Calculated properties

Rh2CdPb3 [Fmm2] by MACE-MPA-0 (machine-learned potential) => G_Hill 26.61 GPa, Hill Young's modulus E_H 71.58 GPa
Sr4Hf3NbO12 [P-1] by SevenNet-0 (machine-learned potential) => G_Hill 66.83 GPa, Hill Young's modulus E_H 174.6 GPa, maximum phonon frequency at Γ (simulation cell) 736.7 cm⁻¹, energy of mixing ΔE_mix (reference states: SrHfO3 and SrNbO3, both in space group Pnma) 24.76 meV per atom, ν_VRH 0.306, longitudinal wave velocity of the polycrystalline aggregate 5.836 km s⁻¹
manganese tin oxide MnSnO3 [R3c] by PET-OMat-S (machine-learned potential) (remark: not the ground state) => G_Hill 70.03 GPa, Hill Young's modulus E_H 182.0 GPa, c11 265.8 GPa, c12 122.2 GPa, c13 101.5 GPa, c33 201.0 GPa
sodium silver lithium selenide Na3AgLi4Se4 [P-43m] by PET-OMat-S (machine-learned potential) => G_Hill 10.86 GPa, Hill Young's modulus E_H 29.27 GPa, maximum phonon frequency at Γ (simulation cell) 308.9 cm⁻¹, energy of mixing ΔE_mix (reference states: NaLiSe and AgLiSe, both in space group F-43m) 4.935 meV per atom
cubic perovskite CsCdCl3 by DFT-PBE => G_Hill 13.98 GPa, Hill Young's modulus E_H 36.28 GPa, c11 52.26 GPa, c12 18.68 GPa, c44 12.37 GPa, ν_VRH 0.298
Cd2PI [P3m1] by DFT-PBEsol => G_Hill 7.36 GPa, Hill Young's modulus E_H 20.32 GPa, c11 66.88 GPa, c12 36.54 GPa, c13 9.90 GPa, c33 34.40 GPa
MgSnGeSiN4 [P1] by SevenNet-0 (machine-learned potential) => G_Hill 49.87 GPa, Hill Young's modulus E_H 129.5 GPa, maximum phonon frequency at Γ (simulation cell) 800.0 cm⁻¹, ν_VRH 0.298, longitudinal wave velocity of the polycrystalline aggregate 6.011 km s⁻¹, polycrystalline shear wave velocity 3.224 km s⁻¹
Pb4Te3Se [Pm-3m] by GFN1-xTB (tight binding) => G_Hill 48.02 GPa, Hill Young's modulus E_H 123.3 GPa, energy of mixing ΔE_mix (reference states: PbSe and PbTe, both in space group Fm-3m) 26.61 meV per atom, ν_VRH 0.284, longitudinal wave velocity of the polycrystalline aggregate 4.166 km s⁻¹, polycrystalline shear wave velocity 2.288 km s⁻¹
tin lead telluride Sn3PbTe4 [Pm-3m] by SevenNet-l3i5 (machine-learned potential) => G_Hill 21.92 GPa, Hill Young's modulus E_H 55.26 GPa, energy of mixing ΔE_mix (reference states: SnTe and PbTe, both in space group Fm-3m) 2.642 meV per atom, ν_VRH 0.261, longitudinal wave velocity of the polycrystalline aggregate 3.194 km s⁻¹, polycrystalline shear wave velocity 1.818 km s⁻¹
Ga6P3SbAs2 [Pm] by MACE-MPA-0 (machine-learned potential) => G_Hill 36.05 GPa, Hill Young's modulus E_H 91.89 GPa, maximum phonon frequency at Γ (simulation cell) 346.3 cm⁻¹, energy of mixing ΔE_mix (reference states: Ga2PAs and Ga2PSb, both in space group Pm) 9.553 meV per atom, ν_VRH 0.275, Vickers hardness (empirical model) 5.444 GPa
PtCuAl3 intermetallic [P3m1] by PET-MAD-S 1.6 (machine-learned potential) => G_Hill 80.71 GPa, Hill Young's modulus E_H 199.3 GPa, c11 227.6 GPa, c12 71.82 GPa, c13 55.95 GPa, c33 309.0 GPa
scandium indium gallium oxide ScIn2GaO6 [R3] by SevenNet-0 (machine-learned potential) => G_Hill 58.90 GPa, Hill Young's modulus E_H 157.7 GPa, c11 267.2 GPa, c12 147.2 GPa, c13 111.3 GPa, c33 212.8 GPa
D03 Ta3W [Fm-3m] by PET-MAD-S 1.6 (machine-learned potential) => G_Hill 42.70 GPa, Hill Young's modulus E_H 117.8 GPa, alloy formation energy referenced to the Im-3m phases of tantalum and tungsten -40.01 meV per atom, ν_VRH 0.379, longitudinal wave velocity of the polycrystalline aggregate 3.558 km s⁻¹, polycrystalline shear wave velocity 1.571 km s⁻¹
SnSi3Ge4 [P-43m] by GFN1-xTB (tight binding) => G_Hill 31.85 GPa, Hill Young's modulus E_H 83.67 GPa, energy of mixing ΔE_mix (reference states: SiGe and SnGe, both in space group F-43m) -25.62 meV per atom, ν_VRH 0.314, Vickers hardness (empirical model) 4.810 GPa, longitudinal wave velocity of the polycrystalline aggregate 5.249 km s⁻¹
indium aluminum gallium nitride In4AlGaN6 [Cm] by r2SCAN+D3(BJ)-ATM => G_Hill 71.84 GPa, Hill Young's modulus E_H 187.6 GPa, maximum phonon frequency at Γ (simulation cell) 703.2 cm⁻¹, energy of mixing ΔE_mix (reference states: In2AlN3 and In2GaN3, both in space group Cm) 1.049 meV per atom, ν_VRH 0.305, Vickers hardness (empirical model) 10.85 GPa
W3TaMo2B2P2 [Pm] by PET-OMAD-S (machine-learned potential) => G_Hill 96.20 GPa, Hill Young's modulus E_H 257.3 GPa, maximum phonon frequency at Γ (simulation cell) 599.8 cm⁻¹, energy of mixing ΔE_mix (reference states: W3Mo3B2P2 and W3Ta3B2P2, both in space group Amm2) 5.676 meV per atom
cesium rubidium platinum iodide CsRbPtI6 [F-43m] by PET-MAD-S 1.6 (machine-learned potential) => G_Hill 6.04 GPa, Hill Young's modulus E_H 15.09 GPa, maximum phonon frequency at Γ (simulation cell) 179.9 cm⁻¹, energy of mixing ΔE_mix (reference states: Cs2PtI6 and Rb2PtI6, both in space group Fm-3m) 0.648 meV per atom, ν_VRH 0.249, longitudinal wave velocity of the polycrystalline aggregate 1.859 km s⁻¹
Li3PSe3S [Cm] by SevenNet-0+D3(BJ) (machine-learned potential) => G_Hill 5.07 GPa, Hill Young's modulus E_H 14.25 GPa, maximum phonon frequency at Γ (simulation cell) 440.7 cm⁻¹, energy of mixing ΔE_mix (reference states: Li3PS4 and Li3PSe4, both in space group I-42m) 1.835 meV per atom, ν_VRH 0.404, longitudinal wave velocity of the polycrystalline aggregate 3.143 km s⁻¹
Ag10P2S8ICl3 [Cm] by PET-MAD-S 1.6 (machine-learned potential) => G_Hill 9.82 GPa, Hill Young's modulus E_H 27.54 GPa, maximum phonon frequency at Γ (simulation cell) 507.7 cm⁻¹, energy of mixing ΔE_mix (reference states: Ag5PS4I2 and Ag5PS4Cl2, both in space group Amm2) -1.451 meV per atom, ν_VRH 0.402, longitudinal wave velocity of the polycrystalline aggregate 3.429 km s⁻¹
gallium vanadium carbide GaVC2 [P63mc] by PET-OMAD-S (machine-learned potential) => G_Hill 56.46 GPa, Hill Young's modulus E_H 151.9 GPa, c11 272.7 GPa, c12 153.4 GPa, c13 115.8 GPa, c33 194.8 GPa
Ba2MgInSiGe [Cm] by PET-MAD-S 1.6 (machine-learned potential) => G_Hill 28.63 GPa, Hill Young's modulus E_H 68.96 GPa, maximum phonon frequency at Γ (simulation cell) 343.3 cm⁻¹, energy of mixing ΔE_mix (reference states: Ba2MgInGe2 and Ba2MgInSi2, both in space group Pmm2) -0.052 meV per atom
Cd2SSe [P-4m2] by Stillinger-Weber (force field) => G_Hill 35.94 GPa, Hill Young's modulus E_H 89.14 GPa, c11 107.6 GPa, c12 26.48 GPa, c13 37.37 GPa, c33 96.96 GPa
Pt5Rh3 intermetallic [I4/mmm] by DFT-r2SCAN => G_Hill 96.88 GPa, Hill Young's modulus E_H 260.2 GPa, ν_VRH 0.343, longitudinal wave velocity of the polycrystalline aggregate 4.727 km s⁻¹, polycrystalline shear wave velocity 2.312 km s⁻¹, Debye temperature from elastic wave velocities 315.6 K
ilmenite-type NiTiO3 by DFT-r2SCAN => G_Hill 91.41 GPa, Hill Young's modulus E_H 238.5 GPa, c11 353.2 GPa, c12 177.2 GPa, c13 126.1 GPa, c33 287.3 GPa